Calculated properties

the dissociation of adsorbed Mo(NH3)F6 into adsorbed Mo(NH3)F5 and F on Mo/N-terminated β-Mo2N(001) was studied in rev-vdW-DF2 (remark: the program warned about an electronic state), where its Mo-F distance in the transition state (breaking bond) equals 2.62 Å, its magnitude of the transition state's imaginary frequency (rigid slab) equals 107 cm-1, its net Bader charge on the adsorbate in the transition state equals -1.58 e and its zero-point correction to the forward barrier equals -0.02 eV.
Within r2SCAN+rVV10, the reaction Si-N + H2O → Si-OH + H-N of one molecule with one Si-N bond in glassy Hf2Si2O5N2 (at one 1.69 Å bond picked as typical, with the attacked Si bonded to 3 O and 1 N, and the leaving N to 2 Si and 1 Hf at angles of 121° and 139° to the bond) (remark: this method missed its lab check on reaction energies; a learned potential made the glass; other bonds change too; the search is unsure in glasses with a metal; the attacked bond doesn't fully break) is found to have a reaction energy (from the free gas and the empty glass, negative if favourable) of 0.27 eV.